First-principles data

Crystal & Symmetry & Case & Method & Remark & Result \\
\hline
C-type O₃Y₂ & - & Al_Y–Oᵢ, charge -2, C1 symmetry, local vibrational mode: the highest of 5, shared by the defect's O and Al & r²SCAN & its lab check passed, but had no case like this & isotopic shift in harmonic frequency when the defect's ¹⁶O is replaced by ¹⁸O -29.8 cm^-1 \\
α-quartz GeO2 & P3121 & vacancy of Ge next to interstitial H, charge -1, C1 symmetry, local vibrational mode: the 3rd highest of 5, mostly of atoms other than the defect's H and O, in a phonon gap & r²SCAN & its lab check passed, but had no case like this & harmonic isotopic shift on replacing ¹⁶O with ¹⁸O at a site 1.02 Å from the defect's H -34.1 cm^-1 \\
2H-MoS₂ & P6₃/mmc & C_S–C_S, 2H polytype, at the measured lattice, charge 0, D3h symmetry, local vibrational mode: the 5th highest of 5, mostly of atoms other than the defect's C and C, in a phonon gap & r²SCAN & its lab check passed, but had no case like this & harmonic isotopic shift Δν of the doubly labelled ¹³C₂ defect relative to the ¹²C₂ defect -0.5 cm^-1 \\
zinc-blende ZnSe & F-43m & Li on Zn's site next to a vacancy of Zn, charge -1, Cs symmetry, local vibrational mode: the 2nd highest of 2 & r²SCAN & - & Δω_harm (⁷Li → ⁶Li at the defect) 27.2 cm^-1 \\